At the r2SCAN-D4//ωB97X-D3(BJ) level, the gas-phase ligand exchange Nb((CH3)3CN)(N(CH3)2)3 + SiH2I2 → Nb((CH3)3CN)(N(CH3)2)2I + SiH2IN(CH3)2 (remark: not checked against measurements) shows a TS enthalpy at 298 K relative to separated reactants (singlet pathway, step 2 of 2) of -34.8 kJ/mol.
At the r2SCAN-D4//ωB97X-D3(BJ) level, the gas-phase ligand exchange Ti(N(CH3)2)2Cl2 + SiH2Cl2 → Ti(N(CH3)2)Cl3 + SiH2ClN(CH3)2 (remark: not checked against measurements; a lower saddle may exist) shows a TS enthalpy at 298 K relative to separated reactants (singlet pathway, step 1 of 2) of 14.8 kJ/mol.
According to ωB97M-V//ωB97X-D3(BJ), PtF6 + HCl → PtClF5 + HF (gas-phase protonolysis) (remark: this method missed its lab check on activation energies; strong spin-orbit coupling is left out) has a TS enthalpy at 298 K vs. separated reactants (triplet path, step 1 of 2) of -3.7 kJ/mol.
According to r2SCAN-D4//ωB97X-D3(BJ), the gas-phase ligand exchange Rh(Me-amd)(CO)2 + Al(CH3)3 → Rh(CH3)(CO)2 + Al(Me-amd)(CH3)2 (Me-amd: N,N'-dimethylacetamidinate) (remark: not checked against measurements; one step's saddle wasn't found in DFT) has a TS enthalpy at 298 K relative to separated reactants (singlet pathway, step 1 of 2) of -53.8 kJ/mol.
At the PBE0-D3(BJ)//ωB97X-D3(BJ) level, PtF6 + CH3OH → Pt(CH3O)F5 + HF (gas-phase protonolysis) (remark: the same calculation in ωB97M-V missed its lab check on activation energies; strong spin-orbit coupling is left out) shows a TS enthalpy at 298 K vs. separated reactants (triplet path, step 1 of 2) of -41.1 kJ/mol.
According to PBE0-D3(BJ)//ωB97X-D3(BJ), the vapor-phase ligand metathesis of MoBr4 with SiH2Cl2 giving MoHBr3 and SiHBrCl2 (remark: not checked against measurements; part of the path wasn't followed, so the barrier may be higher) has a ΔH‡ (298 K, triplet path, relative to separated reactants) of 76.1 kJ/mol.
According to PBE0-D3(BJ)//ωB97X-D3(BJ), the gas-phase ligand exchange Ta((CH3)3CN)(N(CH3)2)3 + BH3 → TaH((CH3)3CN)(N(CH3)2)2 + BH2N(CH3)2 (remark: not checked against measurements) has a TS enthalpy at 298 K relative to separated reactants (singlet pathway, step 2 of 2) of -87.6 kJ/mol.
At the PW6B95-D3(BJ)//ωB97X-D3(BJ) level, the gas-phase ligand exchange MoCp2Cl2 + AlH3 → MoHCpCl2 + AlH2Cp (remark: not checked against measurements) shows a TS enthalpy at 298 K relative to separated reactants (singlet pathway, step 2 of 2) of -23.7 kJ/mol.
According to PBE0-D3(BJ)//ωB97X-D3(BJ), the gas-phase ligand exchange TaCp(CO)4 + AlH3 → TaH(CO)4 + AlH2Cp (remark: not checked against measurements) has a TS enthalpy at 298 K relative to separated reactants (singlet pathway, step 1 of 2) of 56.0 kJ/mol.
At the r2SCAN-D4//ωB97X-D3(BJ) level, the gas-phase protolysis ScCp3 + N2H4 → Sc(NH2NH)Cp2 + CpH (remark: the same calculation in ωB97M-V missed its lab check on activation energies) shows a TS enthalpy at 298 K relative to separated reactants (singlet pathway, step 2 of 2) of -28.5 kJ/mol.
According to r2SCAN-D4//ωB97X-D3(BJ), the vapor-phase ligand metathesis of PtF6 with SiH2Cl2 giving PtClF5 and SiH2ClF (remark: not checked against measurements; a lower saddle may exist; strong spin-orbit coupling is left out) has a TS enthalpy at 298 K vs. separated reactants (triplet path, step 1 of 2) of -10.0 kJ/mol.
At the r2SCAN-D4//ωB97X-D3(BJ) (ωB97X-V for some structures) level, the vapor-phase ligand metathesis of Co(CH2CHCH2)(CO)3 with SiCl4 giving CoCl(CO)3 and SiCl3CH2CHCH2 (remark: not checked against measurements) shows a TS enthalpy at 298 K relative to separated reactants (singlet pathway, step 2 of 2) of 206.7 kJ/mol.
At the ωB97M-V//ωB97X-D3(BJ) level, the gas-phase ligand exchange Ti(CH3)CpCl2 + Al(CH3)3 → Ti(CH3)2CpCl + Al(CH3)2Cl (remark: not checked against measurements) shows a TS enthalpy at 298 K relative to separated reactants (singlet pathway, step 2 of 2) of -5.2 kJ/mol.
At the PBE0-D3(BJ)//ωB97X-D3(BJ) level, the gas-phase oxidative addition TaHCp2 + N2H4 → TaH(NH2)2Cp2 (remark: the same calculation in ωB97M-V missed its lab check on activation energies; strong spin-orbit coupling is left out) shows a TS enthalpy at 298 K vs. separated reactants (triplet path, step 2 of 2) of 142.0 kJ/mol.
According to PW6B95-D3(BJ)//ωB97X-D3(BJ), the vapor-phase ligand metathesis of ZrF4 with SiCl4 giving ZrClF3 and SiCl3F (remark: not checked against measurements; part of the path wasn't followed, so the barrier may be higher) has a singlet TS enthalpy at 298 K with respect to the isolated reactants of 39.1 kJ/mol.
According to PBE0-D3(BJ)//ωB97X-D3(BJ), the gas-phase oxidative addition MoI4 + N2H4 → Mo(NH2)2I4 (remark: the same calculation in ωB97M-V missed its lab check on activation energies; DFT didn't confirm the whole path; spin-contaminated) has a TS enthalpy at 298 K relative to separated reactants (singlet pathway, step 1 of 2) of -8.2 kJ/mol.